Calculated properties

Calculations on NaLuS2 (R-3m) (-1.5% biaxial strain in the (0001) plane) with DD-RSH-CAM yield a theoretical band gap of 3.86 eV.

With hybrid DFT (HSE06), we obtain for Y₄Hf₃ZrPb₄ (No. 12) (with the lattice vectors of Y₄Hf₃ZrSb₄) a theoretical band gap of 0.00 eV.